DFT results

r2SCAN predicts that a Zn atom (bonded to 3 O and 1 H; to 4 O without the defect; 1.72 Å from the defect) at an O vacancy holding one H (charge +1; as H on metal; the missing O was bonded to 2 Ga and 2 Zn; nearest metals Zn at 1.7 Å, Ga at 1.7 Å, Ga at 2.3 Å, Zn at 2.6 Å and Zn at 3.6 Å) in InGaZnO₄ in the amorphous phase (remark: not checked against measurements; a learned potential made the glass; without the cell's charged background, about 0.2 eV higher per unit of positive charge; with the core hole its sign may differ) has an initial-state Zn 1s core-level shift (CLS) from the mean Zn binding energy in the defect-free film of 0.40 eV and an initial-state chemical shift of the Zn 1s XPS binding energy from the same atom's defect-free value of 0.36 eV.

r2SCAN gives a Zn atom (bonded to 4 O; 2.49 Å from the defect) at interstitial H (charge +1; as a hydroxyl; nearest metals Zn at 2.3 Å, Zn at 2.3 Å, Zn at 2.5 Å, Zn at 2.5 Å and In at 2.6 Å) in amorphous In-Zn oxide (In:Zn = 1:3) (remark: not checked against measurements; a learned potential made the glass; without the cell's charged background, about 0.2 eV higher per unit of positive charge; with the core hole its sign may differ) an initial-state Zn 1s core-level shift (CLS) from the mean Zn binding energy in the defect-free film of -0.12 eV and an initial-state chemical shift of the Zn 1s XPS binding energy from the same atom's defect-free value of 0.10 eV.